## indium zinc oxide (amorphous, 5 In per 1 Zn), In atom (neighbours O at 2.02, 2.19, 2.28, 2.30 and 2.64 Å; H at 1.83 Å; nearest metal In at 3.17 Å; 1.83 Å from the defect) at interstitial H (charge -1; as H on metal; nearest metals In at 1.8 Å, In at 2.3 Å, In at 2.4 Å, In at 3.6 Å and In at 3.7 Å)
LAK ΔSCF on r2SCAN geometries results
remark: not checked against measurements; a learned potential made the glass; usually not the lowest form at this charge; includes a lasting rearrangement of the glass; without the cell's charged background, about 0.2 eV higher per unit of positive charge
ΔBE(In 3d) relative to the In mean in the defect-free film: 0.31 eV